Simulation summary

According to r2SCAN+rVV10, SrSn3Se4(110) [Cmmm, No. 65] (terminated by half a plane of Sn over 2 Se) has an outward shift δz of outer Sn atoms with respect to mid-slab of -0.29 Å.

According to r²SCAN, a random alloy of Sr0.631Ca0.369O [Fm-3m, No. 225] has a ⟨d_NN(Ca–O)⟩ of 2.47 Å and a ⟨d_NN(Sr–O)⟩ of 2.55 Å.